Simulation summary

We ran ωB97M-V//ωB97X-D3(BJ) on the gas-phase dissociative electron attachment e⁻ + MoCl3(OMe) → MoCl2(OMe)⁻ + Cl (remark: not checked against measurements) and found that its thermochemical reaction threshold ΔE(0 K) is 1.60 eV. When dissociative electron attachment to gas-phase Y(NH2)2 forming NH2⁻ and Y(NH2) is calculated with r²SCAN-D4//ωB97X-D3(BJ) (remark: not checked against measurements), the thermochemical reaction threshold ΔE(0 K) is 3.38 eV. We ran ωB97M-V//ωB97X-D3(BJ) on NbF3⁻ formation by electron attachment to gas-phase NbF4 with loss of a neutral fluorine atom (remark: not checked against measurements; a ground state's spin is unsure) and found that its thermochemical reaction threshold ΔE(0 K) is 4.63 eV. We ran PBE0-D3(BJ)//ωB97X-D3(BJ) on the gas-phase dissociative electron attachment e⁻ + Hf(O)H → HfO + H⁻ (remark: not checked against measurements) and found that its thermochemical reaction threshold ΔE(0 K) is 1.74 eV. When the gas-phase dissociative electron attachment e⁻ + ZnHMe → ZnMe⁻ + H is calculated with r²SCAN-D4//ωB97X-D3(BJ) (remark: not checked against measurements), the thermochemical reaction threshold ΔE(0 K) is 2.57 eV. We ran ωB97M-V//ωB97X-D3(BJ) on the dipolar dissociation (DD) channel e⁻ + GeBrI3 → I⁻ + [GeBrI2]⁺ + e⁻ (gas phase) (remark: not checked against measurements) and found that its thermochemical reaction threshold ΔE(0 K) is 7.10 eV. We ran PBE0-D3(BJ)//ωB97X-D3(BJ) on the gas-phase dissociative electron attachment e⁻ + BCl(OH) → B(OH) + Cl⁻ (remark: not checked against measurements) and found that its thermochemical reaction threshold ΔE(0 K) is -0.11 eV. When the gas-phase dissociative electron attachment e⁻ + PCl2(NEtMe) → PCl(NEtMe)⁻ + Cl is calculated with r²SCAN-D4//ωB97X-D3(BJ) (remark: not checked against measurements), the thermochemical reaction threshold ΔE(0 K) is 2.35 eV.